DFT results

When TaNbAu (Ima2) is calculated with DFT (PBEsol), the calculated electronic band gap is 0.00 eV. When Sr2SiGeF2 (Cm) is calculated with TASK, the calculated electronic band gap is 1.04 eV. When the (010) surface of Cs2AgNbS4 (Fddd) (17.6 Å film) is calculated with HISS+SOC, the calculated electronic band gap is 2.97 eV. When Ba2Ag2Cu2Se3S (Cm) is calculated with DD-RSH-CAM, the calculated electronic band gap is 2.30 eV. When a (001) slab of Ca2MgS3 (Immm) (11.6 Å film) is calculated with HSE06 hybrid DFT, the calculated electronic band gap is 3.32 eV. When the (100) surface of In5As2Sb3 (C2/m) (11.9 Å film) is calculated with DFT (PBEsol), the calculated electronic band gap is 0.00 eV. Experimentally, bulk InAs0.4Sb0.6 (alloy, F-43m) has an optical gap of 0.1 eV (298 K, approximate composition of gap minimum; may be raised by Moss-Burstein shift, optical absorption). We ran MS0 on the (100) surface of Rb2MgHF3 (Immm) (6.1 Å film) and found that its calculated electronic band gap is 4.20 eV. We ran HSE06 hybrid DFT on LuMnRuSi2 (I-4m2) and found that its calculated electronic band gap is 0.00 eV. We ran DFT (PBEsol) on a slab model of the (100) surface of CsK2Au2 (about 10 Å thick (on the ordered crystal's own axes), with Na for the outermost K) and found that its calculated electronic band gap is 0.00 eV. We ran HISS on the (001) surface of SbVO4 (P21/c) (7.7 Å film) (remark: not the ground state; doubtful) and found that its calculated electronic band gap is 1.87 eV. When Sc2PSbO8 (Cmmm) is calculated with PBE0, the calculated electronic band gap is 3.66 eV. We ran HSE06 hybrid DFT on a (100) slab of Cu7Al3 (C2/m) (6.4 Å film) and found that its calculated electronic band gap is 0.00 eV.